Computed values

Si(100)-(2×1), with one H on each dimer atom, one impact of a neutral 25 eV Kr atom, incident along the normal, aimed at a point 0.1 Å from the highest Si atom, on a line that passes 0.58 Å from H 1.4 Å above the top and 0.10 Å from Si at the top, slab at 0 K, at the moment of the greatest force on the projectile; PBEsol on r2SCAN geometries (remark: not checked against measurements; one trajectory, not a mean); potential energy change ΔE_pot from the resting slab and far-off projectile: 8.04 eV
rearranged form of amorphous Si3N4 with F and NH, one impact of a neutral 50 eV Ar atom, incident along the normal, on a line that passes 0.33 Å from H 1.0 Å below the top and 0.78 Å from N 1.8 Å below the top, slab at 0 K, at the moment of the greatest force on the projectile; r2SCAN+rVV10 on r2SCAN geometries (remark: not checked against measurements; one trajectory, not a mean; a learned potential made the glass); potential energy change ΔE_pot from the resting slab and far-off projectile: 11.25 eV